DFT results

When As at the Σ5 (210)[001] symmetric tilt grain boundary in bcc Mo (one solute atom per 0.89 nm²) is calculated with r²SCAN (remark: not checked against measurements), the free-surface segregation energy from a substitutional site in bulk Mo (negative if bound) (solute at its most stable site on either fracture surface) is -3.51 eV.
When Be at the coincidence interface of Mo(001) with TiN(001) (one solute atom per 0.79 nm², matched at 8:9 surface cells, rotated by 45°, TiN strained by -0.7% and -0.7%) is calculated with r²SCAN (remark: not checked against measurements; an idealized interface, with no sites tried inside the TiN), the free-surface segregation energy from a substitutional site in bulk Mo (negative if bound) (solute on the Mo fracture surface) is -1.55 eV.